Calculations on BaLa2YRu (P4/mmm) with r²SCAN yield a volume of 36.4 Å³/atom.